First-principles data

Crystal & Space group & Case & Functional & Remark & Result \\
\hline
amorphous HfO$_{2}$ with 6.7 OH/nm² & - & reaction Hf(NMe2)4 → HfC8H24N4(H)* (in which the surface's O-H bond parts, with what it took from the surface in brackets; Hf(NMe2)4 = tetrakis(dimethylamido)hafnium) at a full inhibitor layer of trimethoxy(propyl)silane (bound by Si(nPr)(OMe)3 + H* → SiC5H13O2* + CH4O; 2.5 per nm²), less one molecule per cell,, supercell area of 1.19 nm² & r2SCAN+rVV10 & not checked against measurements; one patch of a glass that a learned potential made & transition-state energy (relative to the separated reactants) -0.53 eV; activation barrier (from the adsorbed state) 0.40 eV; shift of the transition-state energy by the inhibitor (inhibited less uninhibited surface, each at its best site) 1.92 eV; reaction energy (from the separated reactants to the adsorbed products) -0.97 eV \\
amorphous InGaZnO$_{4}$ & - & O atom (of a hydroxyl; neighbours Ga at 2.08 Å (which has 5 O), Zn at 2.11 Å (4 O), In at 2.19 Å (5 O); H at 0.973 Å; 0.97 Å from the defect) at an O vacancy holding two H (charge +2; as one H on metal and a hydroxyl; the missing O was bonded to 2 In and 1 Ga; nearest metals Ga at 1.8 Å, In at 2.1 Å, In at 3.0 Å, Ga at 3.7 Å and Ga at 3.7 Å) & r2SCAN & not checked against measurements; a learned potential made the glass; without the cell's charged background, about 0.2 eV higher per unit of positive charge; with the core hole its sign may differ & initial-state O 1s binding-energy shift (relative to its element's mean in the defect-free film) 0.94 eV; initial-state O 1s binding-energy shift (relative to the same atom without the defect) 1.97 eV \\
near-interface Si dangling bond with three C back-bonds at SiO$_{2}$/4H-SiC(11$\bar{2}$0) & - & 0.8 Å into the 4H-SiC from interface 1, total charge 0, reaction: Si• + H2 → Si-H + H & r2SCAN+rVV10 + transition-state theory with a kT/h prefactor & one path at one site in one model; the same calculation in HSE06 missed its lab check & log10 of the zero-point-corrected forward rate per second (at 125 °C) 6.1; log10 of the zero-point-corrected forward rate per second (at 400 °C) 9.1 \\
the aqueous oxidation of the Si-Si bond of SiH(OH)-Si on an edge of a ten-atom cage cut from silicon and capped with H, as on a (100) face (a cluster model of silicon) by H2O2 & - & 3 further explicit waters, etchant at 1 mol/L, multistep oxidation & ωB97M-V/SMD//B3LYP-D4 & this method missed its lab check; the change with temperature is unreliable & Gibbs energy barrier at 80 °C (largest rise from the reactants or any minimum reached first) 95.4 kJ/mol; log10 of the Eyring rate per bond in s⁻¹ (80 °C, 1 mol/L of etchant) -1.2 \\
I transfer from adsorbed SiHI$_{2}$ to the Mo/Si-terminated tetragonal MoSi$_{2}$(110) surface to give SiHI* and I* & - & - & harmonic transition-state theory on r2SCAN+rVV10//rev-vdW-DF2 & the same calculation in rev-vdW-DF2 missed its lab check on barriers & log10 of the forward rate constant in s⁻¹ (200 °C) 10.3; log10 of the forward rate constant in s⁻¹ (300 °C) 10.7; log10 of the forward rate constant in s⁻¹ (400 °C) 11.1; log10 of the backward rate constant in s⁻¹ (300 °C, per site at unit coverages) 11.3 \\
pair of neutral H and Sn atoms in vacuum & - & lowest-lying state found, classical elastic scattering, repulsive part of the interaction, vs. relative kinetic energy & scalar-relativistic LDA & not checked against measurements & momentum-transfer cross section (at 100 eV) 1.14 Å²; momentum-transfer cross section (at 300 eV) 0.538 Å²; momentum-transfer cross section (at 1000 eV) 0.199 Å²; momentum-transfer cross section (at 3000 eV) 0.0640 Å² \\
orthorhombic palladium monosilicide (PdSi) & Pnma, orthorhombic & stoichiometric composition & PBEsol + transition-state theory with r2SCAN vibrations & the same calculation in r2SCAN missed its lab check on diffusion in compounds; a lower path may exist & Arrhenius activation energy at 300 °C of the net-transport (not tracer) diffusivity of Si (along a) 2.20 eV; log10 of the net-transport (not tracer) diffusivity of Si in cm²/s at 100 °C (along a) -31.1; log10 of the net-transport (not tracer) diffusivity of Si in cm²/s at 300 °C (along a) -20.7; log10 of the net-transport (not tracer) diffusivity of Si in cm²/s at 400 °C (along a) -17.8 \\
H$_{2}$O* + Cl* → HCl* + OH* on Si-terminated Mo$_{3}$Si(110) & - & - & r2SCAN+rVV10//rev-vdW-DF2 & the same calculation in rev-vdW-DF2 missed its lab check & activation barrier from the separately adsorbed reactants 0.66 eV \\
gas-phase bond cleavage in CoF$_{2}$Cl⁻ yielding CoF$_{2}$ + Cl⁻ & - & - & ωB97M-V//ωB97X-D3(BJ) & not checked against measurements & dissociation energy at 0 K 2.43 eV \\
SiH(NMe2)3 adsorbed on Ru(0001), with a full layer of H in fcc hollows & - & coverage 0.99 per nm², intact & vdW-DF2 & not checked against measurements & adsorption energy (negative if bound) -0.60 eV \\
clean TiO$_{2}$ anatase (101) & - & ordered monolayer of the alcohol C4H10O (R-OH → RO* + H*, R = butyl, H* on a surface anion), surface density 2.58 molecules per nm², 1 in each cell & r2SCAN+rVV10 on rev-vdW-DF2 geometries & not checked against measurements; protons moved, so the layer isn't quite the equation's product & reaction energy per molecule (from the uncoated surface and the gas, negative if favourable) -1.37 eV \\
the gas-phase reaction AlH2(CH3) → AlH2 + CH3 & - & - & a collision-limit estimate on ωB97M-V//PBE0-D3(BJ) with Lindemann falloff & not checked against measurements & log10 of an upper bound on the rate constant in s⁻¹ (300 °C, in 100 Pa of N2) -15.5 \\
amorphous Ga-Zn-O with Ga:Zn = 5:1 & - & O atom (bonded to 2 Ga and 1 Zn; 2.77 Å from the defect) at an O vacancy (charge +2; the missing O was bonded to 3 Ga; nearest metals Ga at 2.3 Å, Ga at 2.3 Å, Ga at 2.6 Å, Ga at 2.8 Å and Ga at 3.5 Å) & r2SCAN & not checked against measurements; a learned potential made the glass; without the cell's charged background, about 0.2 eV higher per unit of positive charge; with the core hole its sign may differ & initial-state O 1s binding-energy shift (relative to its element's mean in the defect-free film) -0.18 eV; initial-state O 1s binding-energy shift (relative to the same atom without the defect) -0.07 eV \\
gas-phase dissociative electron attachment e⁻ + InHEt → InH⁻ + C2H5 & - & - & ωB97M-V//ωB97X-D3(BJ) & not checked against measurements & thermochemical threshold energy at 0 K 0.66 eV \\
elementary step CH$_{3}$C(O)$_{2}$CHC(CH$_{3}$)O* + O* → CH$_{3}$C(O)$_{2}$CHC(CH$_{2}$)O* + OH* on Rh(211) & - & - & harmonic transition-state theory on RPBE//rev-vdW-DF2 & - & log10 of the forward rate constant in s⁻¹ (200 °C, per site at unit coverages) 2.4; log10 of the forward rate constant in s⁻¹ (300 °C, per site at unit coverages) 4.1; log10 of the forward rate constant in s⁻¹ (400 °C, per site at unit coverages) 5.3; log10 of the backward rate constant in s⁻¹ (300 °C, per site at unit coverages) 1.0 \\
clean (111) facet of Cu & - & reaction CH3O3S* → CH3O2S* + O* at a full inhibitor layer of methanesulfonic acid (bound by MeSO3H → CH3SO3* + ½ H2; 5.4 per nm²), supercell area of 1.48 nm² & transition-state theory on r2SCAN+rVV10 & this method missed its lab check on layers' densities and losses; other bonds change too; the products may lie far above their lowest places & log10 of the reverse rate constant in s⁻¹ (250 °C) 4.4 \\
cluster of 4 Au atoms on adsorbate-free Ge(100) in the p(2×2) buckled-dimer reconstruction & - & before reaction with the surface & r2SCAN+rVV10 & this method missed its lab check; rests on an intact structure that is metastable against reacting with the surface; the flat form isn't level & energy of the heaped or upright form less the flat-lying form 0.55 eV \\
gaseous Mn2(C4H14NSi2)4 (C4H14NSi2 has SMILES C[SiH](C)[N-][SiH](C)C) & - & from the crystal with space group P-1, 1 formula unit per primitive cell & rev-vdW-DF2 & the crystal's bond lengths may be wrong, to judge by measurements & dipole moment 0.00 D; mean Mn-N bond length 2.038 Å; mean bridged Mn-Mn distance 2.628 Å \\
amorphous SiO$_{2}$ with 4.1 OH/nm² & - & H2 adsorbed on a full inhibitor layer of 2,2,6,6-tetramethyl-3,5-heptanedione (enol) (bound by Hthd + OH* → C11H19O2* + H2O; 1.4 per nm²), supercell area of 1.45 nm² & optB88-vdW//r2SCAN+rVV10 & r2SCAN+rVV10 missed its lab check on layers' densities and losses; one patch of a glass that a learned potential made; the reference surface relaxed to a lower form; the slab has a lower form & molecular adsorption energy (negative if bound) -0.10 eV \\
bare, unpassivated (110) RuAl & - & surface Ru atom (bonded to 6 Al and 4 Ru, and to Cl of the adsorbate; level with the adsorbate-free surface's top heavy atom; one of 2 alike) beside reacted SiMe2Cl2 (split into C2H6Si (on Ru) and 2 × Cl (on Al and Ru)), surface concentration Γ = 1.00 nm⁻² & r2SCAN on r2SCAN+rVV10 geometries & other products may be lower & Bader charge of Ru (ground state) -1.61 e; Bader charge of Ru (with the core hole, counting its charge) -1.48 e \\
TiO$_{2}$ in the rutile structure & - & (100) film strained 25% of the way to the lattice of RhO2, space group Pnnm, the ideal rutile cell's axes, single domain at 0 K and fixed strain & r2SCAN+rVV10 with PBEsol's Born charges and ε∞ & this method missed its lab check; functionals disagree on whether it's polar; undoped rutile TiO2 comes out much too soft & permittivity between fields of ±1 MV/cm (normal to the film) 247; polarization induced by 1 MV/cm (normal to the film) 21.81 μC/cm²; energy density stored at 1 MV/cm (normal to the film) 9.01 J/cm³ \\
amorphous phase of In-Ga-Zn-O with 2:1:3 cation stoichiometry & - & In atom (bonded to 4 O and 1 H; to 5 O without the defect; 1.79 Å from the defect) at an O vacancy holding one H (charge +1; as H on metal; the missing O was bonded to 2 In and 2 Zn; nearest metals In at 1.9 Å, Zn at 1.9 Å, In at 2.4 Å, Zn at 2.4 Å and Zn at 3.7 Å) & LAK on r2SCAN geometries & such values missed their lab check, which had only other elements; a learned potential made the glass & quadrupole coupling C_Q of ¹¹⁵In -274 MHz \\
pair of neutral N and Y atoms in vacuum & - & lowest state found, referenced to the free atoms & scalar-relativistic ωB97M-V & not checked against measurements & interaction energy (0.15 Å apart) 9087.0 eV; interaction energy (0.2 Å apart) 5304.7 eV; interaction energy (0.25 Å apart) 3428.6 eV; interaction energy (0.3 Å apart) 2276.1 eV; interaction energy (0.35 Å apart) 1555.0 eV; interaction energy (0.4 Å apart) 1094.9 eV \\
gaseous OsOF3 & - & name: trifluorooxoosmium & binary-encounter-Bethe (BEB) theory on Hartree-Fock orbitals with an ωB97M-V threshold & not checked against measurements; Hartree-Fock's electronic state may differ from DFT's & total electron-impact ionization cross section at 100 eV 7.66 Å²; total electron-impact ionization cross section at 200 eV 7.12 Å²; total electron-impact ionization cross section at 500 eV 4.75 Å²; total electron-impact ionization cross section at 1000 eV 3.04 Å² \\